First-principles data

[PET-OMAD-S (machine-learned potential)] triclinic Ga3AlMg2S4Se4 in P1: enthalpy of formation = -0.89 eV per atom
[WC] tetragonal Al3Ga3P4As2 in P-4m2, Hg_Ga defect (next to 4 As), site fraction 1/12 (remark: doubtful: it includes the strain energy of another functional's geometry): substitutional energy = 1.51 eV
[r2SCAN+D3(BJ)] (001)-oriented orthorhombic intermetallic Rh4Pd surface in Immm, film 13.5 angstroms in thickness: surface energy σ = 3.13 J/m2
[DFT (PBEsol)] orthorhombic intermetallic Mo3RuIrPt in Amm2, neutral V_Ru defect (site 2 of 2), 36-atom cell, chemical potentials of the pure elements: E_f = 3.27 eV